Calculated properties

Crystal; Symmetry; System; Theory; Remark; Surface energy [J/m²]
VTiO₄; Pmma, orthorhombic; (110) facet, film thickness 6.6 Å; DFT (PBEsol); -; 1.10
V2Pd; P4/nmm; (100) surface, 5.9 Å film; DFT-LDA; doubtful: it includes the strain energy of another functional's geometry; 3.07
CdPb₄S₅; Immm, orthorhombic; (100) facet, film thickness 8.2 Å; DFT (PBEsol); doubtful: the cells may differ in a second way, such as a distortion that only some of them made, so their differences needn't come from the stated change; 0.39
TaTlRa₂O₆; Fm-3m, cubic; (110) facet, film thickness 6.0 Å; PET-MAD-S 1.6 (machine-learned potential); -; 1.06
GaInAs₂; I-42d, tetragonal; (110) facet, film thickness 8.3 Å; r2SCAN meta-GGA; -; 0.63
NiAs-type MgSe; P63/mmc; (11-20) surface, 11.5 Å film; MACE-MPA-0+D3(BJ) (machine-learned potential); -; 0.83
SrMg2AuGa; I4mm; (100) surface, 6.6 Å film; DFT (PBEsol); -; 0.87
MoNb₂Zr; P4/mmm, tetragonal; (110) facet, film thickness 9.1 Å; r2SCAN meta-GGA; -; 2.02
MnFe2F8; I-42m; (110) surface, 10.0 Å film; BEEF-vdW; "not the ground state; doubtful: it includes the strain energy of another functional's geometry"; 0.41
Bi₂SnHg; Fm-3m, cubic; (110) facet, film thickness 5.4 Å; HSE06 hybrid DFT; doubtful: it includes the strain energy of another functional's geometry; 0.14
Ga3AlPAs3; P3m1; (11-20) surface, 5.9 Å film; r²SCAN+D4; -; 0.87
RbCuCl3; I4/mcm; (100) surface, 7.0 Å film; r2SCAN meta-GGA; -; 0.16